Simulation summary

r²SCAN-D4//rev-vdW-DF2 gives the transfer of 2 HgI2 units from the solid to the gas phase as Hg2I4 (layered, space group P42/nmc, Z = 8 per primitive cell) (remark: the same calculation in rev-vdW-DF2 missed its lab check on differences between like compounds) a magnitude of the static lattice energy (vibrations neglected) of 129.5 kJ mol⁻¹ and a sublimation enthalpy ΔH_sub at 298 K of 124.5 kJ mol⁻¹.
r²SCAN predicts that an added Na atom in Ni2Si (space group Pnma) (having taken the site of one Ni, which it pushed off) has a net Bader charge of sodium of 0.76 e, a local magnetic moment on Na of 0 μB, a relaxation volume of 26.3 Å3, a minimum Na-Si distance of 2.55 Å and a minimum Na-Ni distance of 2.63 Å.
HSE06 at r²SCAN's lattice predicts that interstitial Al (Al_i) in Si-I (defect charge +2, local symmetry Td) has an Al–Si separation averaged over 4 neighbours of the defect's aluminum atom (64-site supercell, single-k-point sampling) of 2.478 Å.
transition-state theory on r²SCAN+rVV10 predicts that one Ni adatom on monolayer WS2 stretched biaxially by 3% (remark: this method missed its lab check on barriers) has a jump rate per path along the easiest diffusion direction at 25 °C of 0.0052 s⁻¹, a jump rate per path along the easiest diffusion direction at 100 °C of 5.3 s⁻¹, a jump rate per path along the easiest diffusion direction at 250 °C of 14000 s⁻¹ and a jump rate per path along the easiest diffusion direction at 400 °C of 1.1e+06 s⁻¹.
transition-state theory on RPBE with PBEsol's prefactor predicts that a single Mn atom adsorbed at an A-type, square-microfaceted step of Pd(111) (remark: the same calculation in r2SCAN+rVV10 missed its lab check on barriers; the slab's magnetism may be an artefact; the prefactor is assumed, and may be tenfold off) has an exchange rate per path for step descent at 25 °C of 4.2e+08 s⁻¹, an exchange rate per path for step descent at 100 °C of 2.4e+09 s⁻¹, an exchange rate per path for step descent at 250 °C of 1.7e+10 s⁻¹ and an exchange rate per path for step descent at 400 °C of 5.1e+10 s⁻¹.
r²SCAN with a full core hole gives an O atom (neighbours Zn at 2.02 Å (which has 4 O), Zn at 2.03 Å (4 O), Zn at 2.11 Å (4 O), In at 2.23 Å (5 O)) in indium zinc oxide (amorphous, 1 In per 5 Zn) (undefected host, quenched structure no. 3, broadening width 1 eV, energies corrected to reproduce the experimental peak in ZnO) (remark: not checked against measurements; a learned potential made the glass) an O K-edge XAS peak cross-section (1st of 3 peaks) of 0.95 Mb, a cross section at the 2nd of 3 maxima in the O K-edge NEXAFS of 0.72 Mb and a maximum cross-section of the 3rd of 3 peaks in the O K-edge absorption spectrum of 0.41 Mb.
r²SCAN gives an O atom (bonded to 1 In, 1 Ga and 1 Zn; 3.41 Å from the defect) at interstitial H (charge +1; as a hydroxyl; nearest metals Ga at 2.5 Å, Ga at 2.5 Å, Ga at 3.3 Å, Zn at 3.4 Å and Ga at 3.5 Å) in In-Ga-Zn oxide (amorphous, 1:3:2 metal atomic ratio) (remark: such values missed their lab check; a learned potential made the glass) a ¹⁷O quadrupole coupling constant (C_Q) of 5.14 MHz and an asymmetry ηQ of the quadrupole coupling tensor of 0.49.
HSE predicts that a C–Ca defect pair (CO–CaHf) in m-HfO2 (charge 0, spin 1, on the O site with 3 Hf at a mean 2.08 Å, about C1 symmetry, nucleus: Hf with 6 O at 2.02 to 2.28 Å and 1 C at 2.51 Å, 2.51 Å from the atom with the most spin) (remark: the isotropic part lacks core polarization) has a smallest-magnitude principal value of the ¹⁷⁷Hf hyperfine tensor of 40.8 MHz, a ¹⁷⁷Hf HFC principal value Aii (second largest in magnitude) of 41.0 MHz and a ¹⁷⁷Hf HFC principal value Aii (greatest in magnitude) of 54.6 MHz.